DFT results

| Compound | Symmetry | Method | Remark | Energy of mixing from Fe and Ni in the Fm-3m structure [meV/atom] |
|---|---|---|---|---|
| L10 FeNi | P4/mmm | DFT (LDA) | doubtful: it includes the strain energy of another functional's geometry | 28.65 |
| awaruite (Ni$_{3}$Fe) | - | DFT-PBE | doubtful: the cell and its end members may not have kept one structure | -128.1 |